DFT results

## Gd$_3$Pt$_2$Tl$_3$ (P-62m, #189)
r²SCAN results
nearest neighbours (Gd–Pt): 2.98 Å
nearest neighbours (Pt–Tl): 3.07 Å

## K$_4$ZrS$_4$ (P-1, #2)
r2SCAN+rVV10 results
nearest neighbours (Zr–S): 2.39 Å
nearest neighbours (K–S): 3.06 Å

## Co$_2$FeF$_6$ (C2/m, #12)
r2SCAN+U results
nearest neighbours (Co–F): 2.03 Å
nearest neighbours (Fe–F): 2.04 Å

## BaZr(BO3)2 (R-3c)
r²SCAN results
nearest neighbours (B–O): 1.37 Å
nearest neighbours (Zr–O): 2.09 Å
nearest neighbours (Ba–O): 2.79 Å

## RbRhNpSe$_3$ (P2$_1$/m, #11)
r2SCAN+rVV10 results
nearest neighbours (Rh–Se): 2.45 Å
nearest neighbours (Np–Se): 2.84 Å
nearest neighbours (Rb–Se): 3.42 Å

## LaRh (P6$_3$/mmc, #194)
r²SCAN results
nearest neighbours (La–Rh): 2.94 Å

## ZrTaSi (Pnma, #62)
r²SCAN results
nearest neighbours (Ta–Si): 2.60 Å
nearest neighbours (Zr–Si): 2.77 Å

## Na$_3$TiCl$_7$ (Cm, #8)
r2SCAN+rVV10 results
nearest neighbours (Ti–Cl): 2.33 Å
nearest neighbours (Na–Cl): 2.59 Å

## Sc$_6$MnPd$_5$ (Immm, #71)
r²SCAN results
nearest neighbours (Sc–Pd): 2.75 Å
nearest neighbours (Sc–Mn): 2.90 Å

## SrAg$_5$Ga$_2$ (Immm, #71)
r²SCAN results
nearest neighbours (Ag–Ga): 2.59 Å
nearest neighbours (Sr–Ga): 3.28 Å

## Cs$_2$Pd(SeO$_3$)$_2$ (C2/m, #12)
r²SCAN results
nearest neighbours (Se–O): 1.66 Å
nearest neighbours (Pd–O): 2.02 Å
nearest neighbours (Cs–O): 2.92 Å

## MnIrO$_4$ (I4$_1$md, #109)
r2SCAN+U results
nearest neighbours (Mn–O): 1.90 Å
nearest neighbours (Ir–O): 1.94 Å